When CeFe9Si4 (I4/mcm, #140) is calculated with DFT (r2SCAN), the nearest-neighbour spacing d(Fe–Fe) is 2.39 Å, the Fe–Si nearest-neighbor distance is 2.43 Å and the Ce–Si nearest-neighbor distance is 3.30 Å.

We ran r2SCAN+rVV10 on Au3Se4Ta (P-43m, #215) and found that its Ta–Se nearest-neighbor distance is 2.51 Å and its Au–Se nearest-neighbor distance is 2.57 Å.

We ran DFT (r2SCAN) on La2O6TiZn (P21/c, #14) and found that its Ti–O nearest-neighbor distance is 1.96 Å, its Zn–O nearest-neighbor distance is 2.09 Å and its La–O nearest-neighbor distance is 2.40 Å.

We ran r2SCAN+U on Ag3CrO8P2 (C2/m, #12) and found that its P–O nearest-neighbor distance is 1.51 Å, its Cr–O nearest-neighbor distance is 1.97 Å and its Ag–O nearest-neighbor distance is 2.17 Å.